compound; space group; system; method; remark; formation enthalpy [eV per atom]
IrAl2; #63; -; BEEF-vdW; doubtful: it includes the strain energy of another functional's geometry; -0.8
Ba2MgS2I2; #139; -; MACE-MPA-0 (machine-learned potential); -; -1.9
TiAl2; Pmmn; -; GGA-PBEsol; -; -0.2
Sc4AsTe3Se; #8; -; GGA-PBEsol; -; -1.3
TiTa; #129; -; r²SCAN; -; 0.1
Cu3VSTe3; #160; -; HSE; -; -0.5
Zr4TaNb4V3N4; #107; -; GGA-PBEsol; -; -1.0
Na5LiO6; #155; -; MACE-MPA-0+D3(BJ) (machine-learned potential); -; -1.3
Cs2K2TeSe; Imma; -; r²SCAN; -; -1.3
Mo5WSi2; #115; -; HSE; -; -0.3
Cd5OS4; I-4m2; -; SevenNet-0 (machine-learned potential); -; -0.7
Nb2MoWSe8; Pmm2; -; rVV10; -; -0.7
RhPdAs; #189; -; mBEEF; doubtful: it includes the strain energy of another functional's geometry; -0.6
Ca5Zn4Ga; P4/mmm; -; PET-OMat-S (machine-learned potential); -; -0.3
MgZn2Sn5O8; #25; -; rVV10; -; -1.5
V4W3Mn; #123; -; HSE; doubtful: it includes the strain energy of another functional's geometry; 0.1
Ba3Ag2Zn4; #12; -; r²SCAN; -; -0.2
CoPS; P21/c; -; r2SCAN+rVV10; -; -0.7
TaRu3; #194; -; MACE-MPA-0 (machine-learned potential); -; -0.2
LaScC; Pmmn; -; r2SCAN+SOC; doubtful: it includes the strain energy of another functional's geometry; -0.4
LuBiO4; #15; -; SevenNet-l3i5 (machine-learned potential); -; -2.0
YInGaN3; #4; -; HSE; -; -0.7
HfZr2TiS8; #21; -; LDA; doubtful: it includes the strain energy of another functional's geometry; -1.5
Ti4VGe3; #140; -; GGA-PBEsol; -; -0.7
BaAg2In2; P4/nmm; -; r2SCAN+SOC; doubtful: it includes the strain energy of another functional's geometry; -0.4
PbGe2Br6; #12; two-dimensional crystal, 1-layer slab; r²SCAN; doubtful: it includes the strain energy of another functional's geometry; -0.8
Na2PdCl6; R-3; -; LDA; doubtful: it includes the strain energy of another functional's geometry; -1.3
HfTiNi8; #83; -; GGA-PBEsol; -; -0.3
SrB2PtO6; R-3; -; r²SCAN; -; -2.2
Pt6Cu5As; #71; -; HSE; doubtful: it includes the strain energy of another functional's geometry; -0.3
Ca3Pd2; #127; -; MACE-MPA-0 (machine-learned potential); -; -0.6
Zr5Ti2N7; #139; -; PET-MAD-S 1.6 (machine-learned potential); -; -1.9